Task: estimate the r²SCAN result for Y2Ru2Si (C2/c).
Answer: yttrium 4d density of states at the Fermi energy per eV per yttrium atom 0.34, ruthenium 4d density of states at the Fermi energy per eV per ruthenium atom 0.45 and silicon 3p density of states at the Fermi energy per eV per silicon atom 0.27

Q: What does r²SCAN give for Sc6CrBi2 (P-62m)?
A: The scandium 3d density of states at the Fermi energy per eV per scandium atom is 0.27, the chromium 3d density of states at the Fermi energy per eV per chromium atom is 0.082, the bismuth 6s density of states at the Fermi energy per eV per bismuth atom is 0.002 and the bismuth 6p density of states at the Fermi energy per eV per bismuth atom is 0.026.

Q: What does r²SCAN give for Hf3Ir2Zn (P4/mmm)?
A: The hafnium 5d density of states at the Fermi energy per eV per hafnium atom is 0.57, the iridium 5d density of states at the Fermi energy per eV per iridium atom is 0.54 and the zinc 3d density of states at the Fermi energy per eV per zinc atom is 0.012.

Task: estimate the r²SCAN result for Fe2Pt5Ge (Pbam).
Answer: iron 3d density of states at the Fermi energy per eV per iron atom 1.03, platinum 5d density of states at the Fermi energy per eV per platinum atom 0.32, germanium 4s density of states at the Fermi energy per eV per germanium atom 0.077 and germanium 4p density of states at the Fermi energy per eV per germanium atom 0.17

Task: estimate the r²SCAN result for Zn3Al9S16 (R3m).
Answer: zinc 3d density of states at the Fermi energy per eV per zinc atom 0.002, aluminum 3p density of states at the Fermi energy per eV per aluminum atom 0.057 and sulfur 3p density of states at the Fermi energy per eV per sulfur atom 0.034

Q: What does r²SCAN give for full-Heusler Rh2MnSb (Fm-3m)?
A: The rhodium 4d density of states at the Fermi energy per eV per rhodium atom is 0.80, the manganese 3d density of states at the Fermi energy per eV per manganese atom is 0.17, the antimony 5s density of states at the Fermi energy per eV per antimony atom is 0.083 and the antimony 5p density of states at the Fermi energy per eV per antimony atom is 0.37.

Task: estimate the r²SCAN result for LaNi4As3 (P4/mmm).
Answer: lanthanum 5d density of states at the Fermi energy per eV per lanthanum atom 0.67, lanthanum 4f density of states at the Fermi energy per eV per lanthanum atom 0.12, nickel 3d density of states at the Fermi energy per eV per nickel atom 0.88, arsenic 4s density of states at the Fermi energy per eV per arsenic atom 0.039 and arsenic 4p density of states at the Fermi energy per eV per arsenic atom 0.48

Task: estimate the r²SCAN result for Mg16GaAl12 (R3m).
Answer: gallium 4s density of states at the Fermi energy per eV per gallium atom 0.13, gallium 4p density of states at the Fermi energy per eV per gallium atom 0.41 and aluminum 3p density of states at the Fermi energy per eV per aluminum atom 0.32

Q: What does r2SCAN+rVV10 give for NiCrTe2 (P21/c)?
A: The nickel 3d density of states at the Fermi energy per eV per nickel atom is 0.32, the chromium 3d density of states at the Fermi energy per eV per chromium atom is 0.34, the tellurium 5s density of states at the Fermi energy per eV per tellurium atom is 0.005 and the tellurium 5p density of states at the Fermi energy per eV per tellurium atom is 0.19.

Task: estimate the r²SCAN result for LaAgGa (Imm2).
Answer: lanthanum 5d density of states at the Fermi energy per eV per lanthanum atom 0.77, lanthanum 4f density of states at the Fermi energy per eV per lanthanum atom 0.067, silver 4d density of states at the Fermi energy per eV per silver atom 0.036, gallium 4s density of states at the Fermi energy per eV per gallium atom 0.016 and gallium 4p density of states at the Fermi energy per eV per gallium atom 0.25

Task: estimate the r²SCAN result for Nb3C2S (P63/mmc).
Answer: niobium 4d density of states at the Fermi energy per eV per niobium atom 0.60, carbon 2p density of states at the Fermi energy per eV per carbon atom 0.082 and sulfur 3p density of states at the Fermi energy per eV per sulfur atom 0.12

Q: What does r²SCAN give for Sc2Hf4Sn3N3 (C2/c)?
A: The scandium 3d density of states at the Fermi energy per eV per scandium atom is 0.46, the hafnium 5d density of states at the Fermi energy per eV per hafnium atom is 0.52, the tin 5s density of states at the Fermi energy per eV per tin atom is 0.032, the tin 5p density of states at the Fermi energy per eV per tin atom is 0.22 and the nitrogen 2p density of states at the Fermi energy per eV per nitrogen atom is 0.064.

Q: What does r2SCAN+rVV10 give for Y4PTe2S (P2/m)?
A: The yttrium 4d density of states at the Fermi energy per eV per yttrium atom is 0.60, the phosphorus 3p density of states at the Fermi energy per eV per phosphorus atom is 0.060, the tellurium 5s density of states at the Fermi energy per eV per tellurium atom is 0.005, the tellurium 5p density of states at the Fermi energy per eV per tellurium atom is 0.083 and the sulfur 3p density of states at the Fermi energy per eV per sulfur atom is 0.045.

Task: estimate the r²SCAN result for Rh2ZnGa (Pmma).
Answer: rhodium 4d density of states at the Fermi energy per eV per rhodium atom 0.43, zinc 3d density of states at the Fermi energy per eV per zinc atom 0.015, gallium 4s density of states at the Fermi energy per eV per gallium atom 0.016 and gallium 4p density of states at the Fermi energy per eV per gallium atom 0.12

Q: What does r²SCAN give for MgCu2Al (Fm-3m)?
A: The copper 3d density of states at the Fermi energy per eV per copper atom is 0.060 and the aluminum 3p density of states at the Fermi energy per eV per aluminum atom is 0.39.

Q: What does r²SCAN give for Ag9In2Ga (P4/mmm)?
A: The silver 4d density of states at the Fermi energy per eV per silver atom is 0.053, the indium 5s density of states at the Fermi energy per eV per indium atom is 0.13, the indium 5p density of states at the Fermi energy per eV per indium atom is 0.59, the gallium 4s density of states at the Fermi energy per eV per gallium atom is 0.11 and the gallium 4p density of states at the Fermi energy per eV per gallium atom is 0.69.

Task: estimate the r²SCAN result for TaCuGaAl (Pmmm).
Answer: tantalum 5d density of states at the Fermi energy per eV per tantalum atom 0.56, copper 3d density of states at the Fermi energy per eV per copper atom 0.069, gallium 4s density of states at the Fermi energy per eV per gallium atom 0.007, gallium 4p density of states at the Fermi energy per eV per gallium atom 0.10 and aluminum 3p density of states at the Fermi energy per eV per aluminum atom 0.081

Task: estimate the r²SCAN result for Ca3Tl2Pb (Cmmm).
Answer: calcium 3d density of states at the Fermi energy per eV per calcium atom 0.26, thallium 6s density of states at the Fermi energy per eV per thallium atom 0.051, thallium 6p density of states at the Fermi energy per eV per thallium atom 0.46, lead 6s density of states at the Fermi energy per eV per lead atom 0.039 and lead 6p density of states at the Fermi energy per eV per lead atom 0.60

Task: estimate the r²SCAN result for Mn2Pd9Al (P4/mmm).
Answer: manganese 3d density of states at the Fermi energy per eV per manganese atom 0.21, palladium 4d density of states at the Fermi energy per eV per palladium atom 0.81 and aluminum 3p density of states at the Fermi energy per eV per aluminum atom 0.18

Task: estimate the r²SCAN result for TiRhP (Pnma).
Answer: titanium 3d density of states at the Fermi energy per eV per titanium atom 0.23, rhodium 4d density of states at the Fermi energy per eV per rhodium atom 0.13 and phosphorus 3p density of states at the Fermi energy per eV per phosphorus atom 0.034

Q: What does r²SCAN give for BaMg2PtAl (P4/mmm)?
A: The barium 5d density of states at the Fermi energy per eV per barium atom is 0.46, the platinum 5d density of states at the Fermi energy per eV per platinum atom is 0.13 and the aluminum 3p density of states at the Fermi energy per eV per aluminum atom is 0.24.

Q: What does r²SCAN give for Ti2Ta2Ir (I4/mmm)?
A: The titanium 3d density of states at the Fermi energy per eV per titanium atom is 0.79, the tantalum 5d density of states at the Fermi energy per eV per tantalum atom is 0.97 and the iridium 5d density of states at the Fermi energy per eV per iridium atom is 0.33.

Task: estimate the r²SCAN result for BaAu4In3 (P4/mmm).
Answer: barium 5d density of states at the Fermi energy per eV per barium atom 0.35, gold 5d density of states at the Fermi energy per eV per gold atom 0.068, indium 5s density of states at the Fermi energy per eV per indium atom 0.099 and indium 5p density of states at the Fermi energy per eV per indium atom 0.50

Task: estimate the r²SCAN result for Sc2TiNi9 (P4/mmm).
Answer: scandium 3d density of states at the Fermi energy per eV per scandium atom 0.12, titanium 3d density of states at the Fermi energy per eV per titanium atom 0.19 and nickel 3d density of states at the Fermi energy per eV per nickel atom 0.79